{"compound": "monoclinic HfO2", "space_group": "P21/c", "system": "Sc_Hf-W_Hf associate, charge -1, spin 1, about C1 symmetry, nucleus: Hf with 7 O at 2.04 to 2.25 Å, 3.42 Å from the atom with the most spin", "method": "r2SCAN on HSE06 geometries", "remark": "hardly checked against measurements for such a metal; the isotropic part lacks core polarization", "isotropic ¹⁷⁷Hf hyperfine coupling a [MHz]": 7.90, "axial ¹⁷⁷Hf hyperfine coupling b (A∥ = a + 2b) [MHz]": 0.22}
{"compound": "TiSi2", "space_group": "Fddd", "system": "freestanding 3.1 nm (111) film, with a the shortest axis and c the longest, 50 atomic layers, both faces Si-terminated and cut 0.28 Å above the next Si layer, 300 K, current along [1-10], by projection on atomic spheres", "method": "r2SCAN", "remark": "partly reconstructed from the ideal cut", "share of the ballistic conductance (layer 19 from the top, Si) [%]": 0.5, "share of the ballistic conductance (layer 20 from the top, Si) [%]": 0.5, "share of the ballistic conductance (layer 21 from the top, Si) [%]": 0.5, "share of the ballistic conductance (layer 22 from the top, Ti) [%]": 4.3, "share of the ballistic conductance (layer 23 from the top, Ti) [%]": 4.4, "share of the ballistic conductance (layer 24 from the top, Si) [%]": 0.5}